Task: estimate the optB86b-vdW result for CHAsO (P3m1, no. 156).
Answer: atomic volume 10.4 A^3/atom